Calculated properties

Calculations on As2P6Sr5 (space group C2/m) with r²SCAN+rVV10 yield an As 4s electron count per atom (filled states) of 1.7, a normalized first moment of the occupied As 4s projected density of states about the VBM of -9.50 eV, an As 4p electron count per atom (filled states) of 4.4, a normalized first moment of the occupied As 4p projected density of states about the VBM of -1.38 eV, a P 3p electron count per atom (filled states) of 4.0 and a normalized first moment of the occupied P 3p projected density of states about the VBM of -2.49 eV.
Calculations on Bi2O8PbTe (space group Cmmm) with r2SCAN meta-GGA yield an O 2p electron count per atom (filled states) of 5.0 and a normalized first moment of the occupied O 2p projected density of states about the VBM of -3.45 eV.
With r2SCAN meta-GGA, we obtain for CaFe3N3 (space group P21/m) a Fe 3d electron count per atom (filled states) of 6.3, a normalized first moment of the occupied Fe 3d projected density of states about the VBM of -3.58 eV, a N 2p electron count per atom (filled states) of 4.4 and a normalized first moment of the occupied N 2p projected density of states about the VBM of -4.36 eV.
With r2SCAN meta-GGA, we obtain for rubidium tetrafluoroborate (space group Pnma) a Rb 4p electron count per atom (filled states) of 6.0, a normalized first moment of the occupied Rb 4p projected density of states about the VBM of -5.88 eV, a B 2p electron count per atom (filled states) of 0.8, a normalized first moment of the occupied B 2p projected density of states about the VBM of -3.84 eV, a F 2p electron count per atom (filled states) of 5.6 and a normalized first moment of the occupied F 2p projected density of states about the VBM of -1.65 eV.